crystal  theory  remark  standard deviation over sites of the occupied Kohn-Sham level of H, charge -1 [eV]
a-In-Nb-O (In:Nb = 5:1) containing an H_i defect  DFT-HSE06  a learned potential made the glass; probably too shallow; leaves out levels buried in the valence band  0.12